Relaxed structures from a DFT study of Se on P's site at the In core of the 30° Shockley partial in InP (F-43m)

They can include metastable forms and reference structures, such as a clean host or a free molecule. Learned potentials proposed many of the starting structures, and made any amorphous part.

The defect in the dipole's cell (In288P287Se, charge -1), relaxed in r2SCAN:
576
Lattice="22.3452 -20.4671 0.9988 21.172 20.4671 -0.9253 0 0 16.707" pbc="T T T"
P 13.006 9.791 -0.404
In 27.543 7.227 -0.257
P 27.513 9.78 -0.258
In 15.435 10.63 -0.274
In 29.908 10.647 -0.342
P 17.895 6.388 -0.227
P 25.141 6.378 -0.197
In 20.311 7.229 -0.192
P 20.285 9.784 -0.206
In 22.697 10.631 -0.202
P 15.469 13.194 -0.246
P 22.7 13.187 -0.161
In 17.894 14.042 -0.17
In 25.105 14.039 -0.197
In 25.206 3.826 -0.132
P 17.969 16.601 -0.074
P 25.133 16.593 -0.111
In 20.393 17.471 -0.053
In 15.856 0.442 0.036
In 22.932 0.416 0.021
P 13.52 -0.481 0.142
In 13.549 -3.033 0.295
In 27.984 -3.001 0.255
P 30.529 -7.229 0.396
P 32.996 -3.758 0.412
In 11.178 -6.564 0.485
In 32.956 -6.349 0.499
P 11.226 -4.05 0.497
P 8.739 -7.281 0.621
In 6.349 -3.002 0.741
In 35.444 -2.923 0.858
P 6.395 -0.441 0.876
In 4.062 0.472 0.996
P 42.965 -0.438 1.101
In 40.574 0.427 1.168
P 4.405 3.006 1.245
P 35.629 -0.39 1.279
In 6.86 3.833 1.307
P 6.922 6.391 1.42
In 35.933 3.895 1.52
P 9.974 -0.637 1.642
P 35.97 6.443 1.557
In 9.361 7.205 1.619
P 11.891 2.923 1.719
P 33.527 3.131 1.691
In 31.147 7.291 1.7
P 31.131 9.834 1.728
In 11.798 10.665 1.67
In 14.301 3.824 1.846
P 14.244 6.383 1.764
P 28.762 6.393 1.823
P 16.654 9.787 1.825
In 26.31 10.632 1.838
In 28.816 3.84 1.893
P 21.524 6.378 1.903
In 16.667 7.228 1.852
In 23.932 7.228 1.893
P 23.904 9.783 1.883
In 19.074 10.633 1.881
P 19.094 13.192 1.921
P 26.306 13.186 1.876
In 21.508 14.046 1.937
P 31.285 -0.46 1.986
P 19.183 2.976 1.955
P 26.424 2.971 1.955
In 21.592 3.824 1.969
P 21.569 16.604 2.032
In 23.98 17.472 2.003
P 24.159 -0.445 2.111
In 12.245 0.413 2.146
In 19.344 0.427 2.134
In 26.547 0.419 2.087
In 21.938 -16.617 2.25
P 16.946 -0.428 2.185
P 19.53 -17.481 2.297
P 22.006 -14.06 2.335
In 24.423 -13.211 2.341
In 21.992 -6.394 2.341
P 21.923 -3.839 2.264
In 17.101 -2.98 2.299
In 24.334 -2.996 2.275
In 33.526 0.669 2.333
In 17.203 -13.189 2.397
P 24.444 -10.651 2.372
P 17.201 -10.637 2.426
In 19.61 -9.793 2.376
In 26.866 -9.811 2.418
P 19.581 -7.238 2.358
P 26.854 -7.249 2.387
In 14.754 -6.404 2.448
P 14.709 -3.85 2.408
P 29.226 -3.844 2.367
In 31.643 -2.97 2.417
In 29.276 -6.407 2.466
In 9.964 -3.099 2.482
P 31.728 -10.684 2.563
In 12.376 -9.815 2.566
P 12.357 -7.268 2.609
P 34.17 -7.224 2.612
In 7.534 -6.432 2.717
In 36.604 -6.402 2.832
P 7.561 -3.883 2.779
In 7.826 0.431 2.808
P 36.668 -3.84 2.928
In 39.116 -3.008 3.022
P 2.977 -0.437 3.103
P 39.377 -0.458 3.238
In 0.59 0.438 3.162
In 36.991 0.378 3.35
P 8.134 2.931 3.378
P 37.1 2.961 3.57
In 10.592 3.724 3.75
P 10.585 6.31 3.728
In 34.776 7.275 3.663
In 32.378 3.994 3.804
P 32.345 6.52 3.792
In 13.001 7.211 3.837
P 13.009 9.786 3.777
In 29.925 10.662 3.828
In 27.552 7.244 3.914
P 27.524 9.797 3.916
In 15.433 10.635 3.905
P 15.46 13.2 3.932
P 15.526 2.971 3.972
P 30.036 2.971 3.958
In 17.95 3.818 4.028
In 25.211 3.828 4.037
P 17.887 6.375 3.952
P 25.15 6.383 3.976
In 20.304 7.224 3.986
P 20.287 9.782 3.97
In 22.699 10.636 3.975
P 22.716 13.195 4.014
In 17.885 14.041 4.013
In 25.125 14.055 3.979
In 30.12 0.394 4.108
P 22.813 2.972 4.063
P 17.95 16.599 4.117
P 25.192 16.615 4.063
In 20.37 17.466 4.129
P 27.732 -0.45 4.195
P 20.576 -0.438 4.21
In 15.657 0.426 4.236
In 22.965 0.421 4.193
P 23.13 -17.472 4.336
In 25.552 -16.611 4.341
In 20.716 -2.99 4.348
In 18.321 -16.625 4.394
P 25.629 -14.053 4.434
In 20.798 -13.207 4.429
P 23.206 -7.243 4.436
In 18.378 -6.394 4.45
P 18.316 -3.841 4.381
P 25.559 -3.847 4.38
In 27.974 -2.995 4.427
P 13.22 -0.436 4.369
P 18.389 -14.063 4.472
In 28.055 -13.21 4.501
P 20.812 -10.648 4.462
P 28.091 -10.646 4.517
In 16.003 -9.797 4.526
In 23.227 -9.801 4.457
P 15.976 -7.247 4.519
In 25.625 -6.405 4.464
In 13.478 -2.984 4.475
P 13.602 -10.652 4.621
In 30.52 -9.799 4.631
P 30.534 -7.222 4.572
P 32.993 -3.73 4.552
In 11.114 -6.355 4.671
In 32.954 -6.317 4.665
P 11.06 -3.766 4.691
P 8.733 -7.254 4.796
In 6.436 -2.996 4.91
In 35.462 -2.968 5.023
P 6.739 -0.438 5.002
In 4.297 0.431 5.138
In 33.599 0.657 5.131
P 42.887 -0.442 5.292
In 40.5 0.431 5.37
P 4.444 2.986 5.412
P 35.842 -0.467 5.48
In 6.884 3.818 5.462
P 6.934 6.381 5.584
In 35.956 3.902 5.673
P 35.979 6.448 5.738
In 9.367 7.206 5.786
In 11.796 10.673 5.842
P 11.842 2.885 5.926
P 33.567 3.108 5.856
P 14.231 6.36 5.947
In 31.137 7.307 5.894
P 31.128 9.847 5.91
In 14.271 3.793 6.037
In 28.808 3.841 6.021
P 28.756 6.397 5.995
In 16.656 7.216 6.027
P 16.651 9.779 5.999
In 26.308 10.627 6.013
P 19.19 2.976 6.128
P 26.416 2.974 6.127
In 21.598 3.824 6.143
P 21.526 6.378 6.078
In 23.934 7.225 6.064
P 23.903 9.779 6.058
In 19.072 10.627 6.056
P 19.098 13.186 6.093
P 26.3 13.179 6.058
In 21.512 14.046 6.108
P 31.473 -0.383 6.173
P 21.578 16.604 6.196
In 23.987 17.48 6.161
P 16.965 -0.437 6.283
P 24.146 -0.445 6.301
In 19.357 0.426 6.271
In 26.531 0.421 6.267
In 21.924 -16.613 6.428
P 19.513 -17.478 6.473
P 22 -14.055 6.512
In 24.416 -13.199 6.519
P 24.446 -10.64 6.548
P 19.581 -7.237 6.543
In 21.992 -6.395 6.522
P 14.709 -3.857 6.535
P 21.922 -3.839 6.45
P 29.258 -3.814 6.531
In 17.1 -2.987 6.456
In 24.331 -2.995 6.453
In 17.211 -13.186 6.573
P 17.204 -10.634 6.611
In 19.613 -9.791 6.556
In 26.869 -9.799 6.597
P 26.865 -7.236 6.562
In 14.759 -6.409 6.605
In 29.289 -6.381 6.638
In 31.679 -2.91 6.575
In 12.097 0.399 6.565
P 31.729 -10.684 6.737
In 12.376 -9.819 6.701
P 12.36 -7.273 6.698
P 34.163 -7.216 6.78
In 7.528 -6.447 6.905
In 9.928 -3.094 6.918
In 36.598 -6.404 7.019
P 7.53 -3.902 7
P 36.651 -3.845 7.127
In 39.092 -2.995 7.209
P 3.007 -0.425 7.191
In 7.683 0.451 7.233
In 0.614 0.439 7.278
P 39.318 -0.441 7.46
In 36.933 0.459 7.592
P 8.089 2.969 7.579
P 9.931 -0.627 7.75
P 37.103 3.012 7.754
In 34.765 7.289 7.836
In 10.562 3.745 7.942
In 32.36 3.921 7.935
P 10.575 6.326 7.907
P 32.353 6.469 7.954
In 12.996 7.218 8.011
P 13.006 9.793 7.95
In 29.908 10.649 8.01
P 15.557 2.975 8.145
P 29.998 3.012 8.12
P 17.896 6.388 8.127
In 27.543 7.231 8.089
P 20.286 9.784 8.148
P 27.513 9.783 8.094
In 15.435 10.63 8.08
P 15.469 13.194 8.106
In 30.161 0.466 8.177
P 22.81 2.97 8.243
In 17.966 3.836 8.199
In 25.212 3.825 8.213
P 25.142 6.378 8.155
In 20.312 7.229 8.161
In 22.698 10.631 8.15
P 22.701 13.187 8.193
In 17.894 14.042 8.183
In 25.106 14.039 8.156
P 25.133 16.593 8.242
P 27.779 -0.432 8.341
P 17.969 16.6 8.278
In 20.393 17.471 8.3
P 20.534 -0.432 8.393
In 15.856 0.442 8.39
In 22.935 0.417 8.374
P 23.136 -17.472 8.501
In 25.56 -16.613 8.499
In 20.699 -2.984 8.525
P 13.52 -0.48 8.496
In 18.336 -16.614 8.579
P 25.631 -14.055 8.599
In 20.803 -13.203 8.609
P 20.819 -10.645 8.639
In 23.233 -9.797 8.636
P 23.215 -7.239 8.613
In 18.363 -6.388 8.628
In 25.633 -6.396 8.637
P 18.294 -3.832 8.56
P 25.573 -3.838 8.552
In 13.549 -3.032 8.649
In 27.989 -2.98 8.582
P 18.395 -14.056 8.651
In 28.062 -13.221 8.667
P 28.092 -10.654 8.691
In 15.987 -9.791 8.703
P 15.956 -7.237 8.699
P 30.53 -7.225 8.745
P 32.977 -3.738 8.726
P 13.576 -10.625 8.798
In 30.518 -9.802 8.805
In 11.178 -6.562 8.839
In 32.95 -6.323 8.839
P 11.226 -4.048 8.85
P 8.739 -7.279 8.974
In 6.35 -3.002 9.095
In 35.421 -2.936 9.2
P 6.395 -0.44 9.229
In 4.062 0.472 9.35
P 42.967 -0.438 9.455
In 40.576 0.428 9.518
P 35.643 -0.4 9.626
P 4.406 3.006 9.599
In 6.86 3.834 9.66
P 6.922 6.393 9.774
In 35.94 3.894 9.863
P 35.971 6.442 9.908
P 9.974 -0.636 9.997
P 33.523 3.148 10.026
In 9.362 7.207 9.972
In 31.146 7.299 10.049
In 11.796 10.672 10.021
P 11.891 2.923 10.073
P 14.244 6.384 10.118
P 31.132 9.841 10.082
In 14.301 3.825 10.199
In 28.813 3.855 10.217
P 28.76 6.406 10.174
In 16.667 7.228 10.205
In 23.933 7.229 10.243
P 16.655 9.788 10.179
P 23.904 9.783 10.236
In 19.074 10.633 10.235
In 26.311 10.632 10.191
P 26.306 13.186 10.23
P 31.274 -0.464 10.292
P 19.184 2.977 10.308
P 26.426 2.976 10.307
In 21.592 3.825 10.32
P 21.525 6.379 10.256
P 19.094 13.192 10.275
In 21.508 14.046 10.29
In 26.56 0.422 10.415
P 21.569 16.604 10.385
In 23.98 17.471 10.357
P 16.946 -0.428 10.539
P 24.17 -0.442 10.463
In 12.244 0.414 10.499
In 19.343 0.428 10.487
In 21.938 -16.616 10.603
P 21.928 -3.837 10.617
In 24.339 -2.993 10.623
In 33.512 0.669 10.567
P 19.529 -17.48 10.65
P 22.006 -14.059 10.688
In 17.204 -13.188 10.749
In 24.423 -13.209 10.694
P 24.445 -10.649 10.725
In 19.612 -9.792 10.728
P 19.584 -7.237 10.711
P 26.856 -7.246 10.739
In 21.995 -6.392 10.693
P 29.227 -3.84 10.705
In 17.102 -2.979 10.653
In 31.644 -2.971 10.748
P 17.203 -10.636 10.779
In 26.866 -9.808 10.77
In 14.754 -6.402 10.801
In 29.278 -6.403 10.813
P 14.71 -3.848 10.762
In 9.964 -3.099 10.836
P 31.728 -10.681 10.915
In 12.377 -9.812 10.918
P 12.358 -7.265 10.963
P 34.167 -7.214 10.954
In 7.534 -6.432 11.071
P 7.561 -3.883 11.133
In 36.603 -6.401 11.183
In 7.826 0.431 11.162
P 36.662 -3.839 11.273
In 39.113 -3.011 11.373
P 2.976 -0.436 11.457
In 0.59 0.438 11.516
P 39.382 -0.46 11.59
In 37.001 0.376 11.698
P 8.134 2.931 11.731
P 37.097 2.961 11.922
In 34.781 7.28 12.013
In 10.592 3.725 12.103
In 32.398 4.011 12.149
P 10.585 6.311 12.081
P 32.349 6.531 12.142
P 13.008 9.789 12.127
In 13.001 7.213 12.189
In 29.925 10.663 12.184
In 30.059 0.483 12.304
P 15.526 2.971 12.325
P 30.036 3.028 12.308
P 17.887 6.376 12.305
P 25.149 6.386 12.33
In 20.305 7.224 12.339
In 27.551 7.246 12.268
P 20.287 9.782 12.324
P 27.524 9.798 12.272
In 15.432 10.636 12.257
In 22.699 10.636 12.328
P 15.459 13.202 12.285
In 25.125 14.054 12.333
P 22.812 2.973 12.416
In 17.95 3.818 12.381
In 25.207 3.833 12.383
P 22.716 13.195 12.368
In 17.885 14.041 12.366
P 25.192 16.615 12.417
In 22.967 0.423 12.54
P 17.948 16.6 12.469
In 20.37 17.466 12.482
P 20.579 -0.438 12.561
P 27.732 -0.448 12.55
In 15.656 0.426 12.589
P 23.13 -17.471 12.69
In 18.32 -16.625 12.747
In 25.552 -16.61 12.694
P 18.318 -3.84 12.734
P 25.566 -3.842 12.733
In 20.718 -2.989 12.7
P 13.22 -0.436 12.723
P 18.389 -14.063 12.825
P 25.629 -14.053 12.787
In 20.798 -13.207 12.782
P 20.813 -10.647 12.815
In 23.228 -9.8 12.81
P 23.208 -7.24 12.789
In 18.379 -6.393 12.803
In 25.627 -6.402 12.815
In 13.478 -2.984 12.829
In 27.985 -2.997 12.765
In 28.056 -13.209 12.854
P 28.092 -10.644 12.87
In 16.005 -9.795 12.879
P 15.977 -7.246 12.872
P 30.534 -7.218 12.923
P 32.997 -3.721 12.899
P 13.604 -10.648 12.974
In 30.521 -9.798 12.984
In 11.115 -6.355 13.025
In 32.958 -6.323 13.014
P 11.06 -3.766 13.045
P 8.733 -7.254 13.15
In 6.436 -2.996 13.263
In 33.695 0.721 13.347
In 35.473 -2.975 13.376
P 6.739 -0.438 13.355
In 4.297 0.431 13.492
P 42.885 -0.441 13.646
In 40.499 0.432 13.727
P 35.859 -0.475 13.84
P 4.444 2.986 13.766
In 6.884 3.818 13.816
P 6.934 6.381 13.937
In 35.96 3.906 14.029
P 35.978 6.45 14.091
In 9.367 7.206 14.139
P 33.563 3.111 14.212
In 11.796 10.67 14.194
P 11.842 2.885 14.279
P 14.231 6.361 14.299
In 31.14 7.304 14.251
P 31.128 9.843 14.265
In 14.271 3.794 14.389
In 28.791 3.847 14.385
P 21.525 6.378 14.431
P 28.756 6.4 14.352
In 16.656 7.217 14.381
In 23.933 7.226 14.419
P 16.651 9.779 14.352
P 23.902 9.78 14.412
In 19.072 10.627 14.41
In 26.308 10.626 14.369
P 19.097 13.186 14.447
P 26.3 13.178 14.413
Se 31.447 -0.382 14.535
P 19.189 2.976 14.481
P 26.406 2.981 14.481
In 21.597 3.824 14.496
In 21.511 14.046 14.461
P 21.577 16.604 14.549
In 23.987 17.48 14.514
P 16.965 -0.437 14.635
In 19.357 0.426 14.622
In 26.52 0.434 14.615
P 24.144 -0.446 14.651
P 19.511 -17.477 14.827
In 21.923 -16.613 14.782
P 21.924 -3.839 14.803
In 17.1 -2.987 14.809
In 24.333 -2.997 14.806
P 22 -14.055 14.865
In 17.212 -13.186 14.927
In 24.415 -13.199 14.872
P 24.445 -10.64 14.901
In 19.613 -9.792 14.91
P 19.582 -7.237 14.896
P 26.862 -7.236 14.916
In 21.993 -6.395 14.875
P 14.709 -3.857 14.889
P 29.245 -3.817 14.891
In 12.098 0.4 14.919
P 17.204 -10.634 14.964
In 26.869 -9.801 14.95
In 14.759 -6.41 14.958
In 29.287 -6.394 14.995
In 31.697 -3.07 14.972
P 31.729 -10.683 15.09
In 12.376 -9.82 15.055
P 12.36 -7.274 15.052
P 34.163 -7.217 15.134
In 7.528 -6.447 15.26
In 9.928 -3.095 15.272
In 36.599 -6.405 15.374
P 7.529 -3.903 15.354
P 36.653 -3.844 15.485
P 3.007 -0.425 15.545
In 39.095 -2.992 15.563
In 0.613 0.439 15.632
In 7.683 0.451 15.587
P 39.313 -0.439 15.815
P 8.089 2.969 15.933
In 36.93 0.467 15.965
P 9.931 -0.627 16.102
P 37.101 3.018 16.113
In 34.763 7.285 16.193
In 10.562 3.745 16.295
In 32.371 3.905 16.315
P 10.575 6.325 16.26
P 32.352 6.455 16.309
In 12.996 7.216 16.364
P 15.556 2.975 16.498
P 29.996 3.013 16.475
P 22.807 2.969 16.597
In 17.966 3.836 16.553
P 27.73 -0.456 16.697
P 20.532 -0.433 16.746
In 30.069 0.489 16.697
P 23.136 -17.473 16.854
In 18.336 -16.613 16.935
In 25.56 -16.613 16.852
P 18.293 -3.834 16.913
P 25.567 -3.844 16.908
In 20.698 -2.985 16.878
P 18.394 -14.055 17.006
P 25.631 -14.056 16.952
In 20.802 -13.203 16.963
In 28.061 -13.223 17.021
P 28.091 -10.656 17.045
P 20.818 -10.646 16.993
In 23.232 -9.8 16.99
P 23.212 -7.242 16.967
In 18.362 -6.39 16.981
In 25.629 -6.402 16.995
In 15.986 -9.794 17.057
P 15.955 -7.239 17.053
P 13.574 -10.628 17.152
In 30.518 -9.807 17.161
